At the HSE06@PBE level, Ge2SiN4 [Cc] shows a computed widest gap near the Fermi level of 4.127 eV and a computed gap between filled and empty levels of 4.127 eV.